Calculated properties

bare Mo(110) versus amorphous Si₃N₄ with 4.3 NH₂ and 4.3 NH per nm², initial uptake of Mo(C6H6)2 after the inhibitor acetylacetone (enol) (100 Pa; a layer with a one-molecule gap in each cell wherever it stays), gas-phase precursor at a pressure of 10 Pa
functional: transition-state theory on r²SCAN+rVV10 (no better than guessing on published processes)
remark: this method missed its lab check on sticking probabilities; first steps on ideal surfaces, not a film's selectivity; one patch of a glass that a learned potential made; the limits are for a further step that takes 1 s or no time; the slab has a lower form; this approach missed its lab check on selectivity; uptake on Mo(110) is rough; uptake on Si3N4 may be too low
lower limit of log_10[R_uptake(Mo(110))/R_uptake(Si₃N₄)] at 150 °C: -4.3
lower limit of log_10[R_uptake(Mo(110))/R_uptake(Si₃N₄)] at 250 °C: -3.4
lower limit of log_10[R_uptake(Mo(110))/R_uptake(Si₃N₄)] at 350 °C: -2.8
upper limit of log10 of the uptake rate on Mo(110) over that on Si₃N₄ at 150 °C: -0.6
upper limit of log10 of the uptake rate on Mo(110) over that on Si₃N₄ at 250 °C: -0.6
upper limit of log10 of the uptake rate on Mo(110) over that on Si₃N₄ at 350 °C: -0.6